DFT results

crystal & symmetry & theory & result \\
\hline
P2O5 & Fdd2 & r2SCAN & theoretical least direct gap 6.42 eV \\
RbKMn2As2 & P4mm & r2SCAN & net moment 0.0 μB per atom \\